Crystal & System & Theory & Remark & Shortest interfacial N–Sc bond, adsorbate N to surface Sc [Å] & Shortest interfacial C–Sc bond, adsorbate C to surface Sc [Å] & max. C-N bond length (adsorbate) [Å] & Adsorbate C–C bond length [Å] \\
\hline
HMe-amd adsorbed on Sc/Si-terminated ScSi(010) (axes c < a < b) & HMe-amd: N,N'-dimethylacetamidine & rev-vdW-DF2 & the program warned about an electronic state & 2.00 & 2.40 & 1.50 & 1.52 \\